Simulation summary

We ran LAK on r2SCAN geometries on an O atom (neighbours Ga at 1.92 Å (which has 4 O), Zn at 1.98 Å (4 O), Zn at 2.04 Å (4 O), In at 2.24 Å (4 O); 3.11 Å from the defect) at an O vacancy (charge +1; the missing O was bonded to 1 In, 1 Ga and 1 Zn; nearest metals In at 2.3 Å, Zn at 2.6 Å, Zn at 2.8 Å, Ga at 2.9 Å and In at 3.1 Å) in low-density amorphous structure of InGaZnO$_4$ at 5.24 grams per cubic centimetre (remark: a learned potential made the glass; it may ionize in a larger cell; this form is never the stable one in HSE06) and found that its l = 0 component of the spin population in the atom's PAW augmentation sphere is 0.013 electrons and its p-orbital spin population in the atom's PAW sphere is 0.053 electrons.